First-principles data

| Compound | Space group | Case | Theory | Remark | Result | experimental value |
|---|---|---|---|---|---|---|
| SnSi₂O₆ | C222 | +1.6% equibiaxial strain in (001) | MACE-MPA-0 (machine-learned potential) | - | volume 16.6 Å³ per atom | - |
| Nb3WO8 | Cmmm | at 9 GPa | DFT-r2SCAN | - | density of states within about 0.4 eV of the Fermi level 0.402 states/eV per atom | - |
| BaSrCaMgSn₂O₈ | P3m1 | - | MACE-MPA-0 (machine-learned potential) | - | lowest optical phonon at the zone centre (negative if imaginary) -178.4 cm⁻¹ | - |
| HfZrNb₂O₈ | Pm | - | PBEsol+U | - | density of states within about 0.4 eV of the Fermi level 0.398 states/eV per atom | - |
| YSc₂InN₄ | R3m | - | PET-MAD-S 1.6+D3(BJ) (machine-learned potential) | - | bulk modulus 182 GPa | - |
| In2PAs | Cm | +1.6% biaxial strain in the (001) plane | CHGNet 0.3.0 (machine-learned potential) | - | energy relative to the unstrained cell 1.552 meV/atom; mean in-plane stress, positive in tension 0.508 GPa | - |
| TiNbN₂ | Imma | - | MACE-MPA-0 (machine-learned potential) | - | formation energy -1.37 eV per atom | - |
| Mo₂Se₃Te | P3m1 | - | PBE+D3(BJ) | - | hole mass (harmonic mean over directions) 1.153 m_e | - |
| FePtPd₂ | Fm3̄m | - | BLYP | - | density of states within about 0.2 eV of the Fermi level 0.894 states/eV per atom; mean Fermi velocity 2.759 10⁵ m/s; spin polarisation near the Fermi level -33.80 %; largest spin moment on one atom 3.266 μB | - |
| GaInAsBi | R3m | at the lattice parameters of GaInAsSb | DFT-PBE | - | mean distance to the nearest neighbour 2.574 Å; mean distance from the Bi site to its 4 nearest neighbours 2.756 Å | - |
| TiO2-II | Pbcn | +0.5% uniaxial strain along [001] | PBEsol0 | - | calculated smallest direct gap 4.969 eV | unstrained TiO2 (anatase, I41/amd): smallest direct gap = 3.5 eV |
| Fe₃Cu₅ | Pmm2 | - | MACE-MPA-0 (machine-learned potential) | - | lowest optical phonon at the zone centre (negative if imaginary) 97.96 cm⁻¹ | - |
| MgZnSe2 | P-4m2 | +0.5% biaxial strain in the (100) plane | DFT-PBE | - | lattice constant c 5.917 Å; density 4.049 g/cm³; mean distance to the nearest neighbour 2.525 Å; shortest distance from Se to its first shell of neighbours 2.503 Å; longest distance from Se to its first shell of neighbours 2.588 Å; strain normal to the (100) plane -0.385 % | - |
| HgGaSSe | R3m | at the lattice parameters of InGaSSe | r2SCAN+D3(BJ) | - | calculated band gap 0.00 eV | - |
| titanium disulfide (TiS₂) | P6₃mc | at the lattice parameters of SnS₂ | r2SCAN+D3(BJ) | - | hole mass (harmonic mean over directions) 0.799 m_e | - |
| Pb2ZrTiO6 | Amm2 | - | DFT-PBE | doubtful: the cell is unstable against strain in DFT | shear modulus (Hill average) 23.03 GPa; Young's modulus (Hill average) 64.19 GPa; Poisson's ratio (Hill average) 0.394; longitudinal speed of sound in a polycrystal 4.157 km/s; transverse speed of sound in a polycrystal 1.741 km/s; elastic Debye temperature 242.1 K | PbZr0.5Ti0.5O3 (alloy): shear modulus = 30 GPa (ceramic, sample possibly porous) |